Computed values

According to DFT-PBE, Pb2Sn2S2TeSe (Pm) (remark: doubtful: it includes the strain energy of another functional's geometry) has an excess enthalpy over a mechanical mixture of R3m PbSnSSe and R3m PbSnSTe of 8.339 meV atom⁻¹.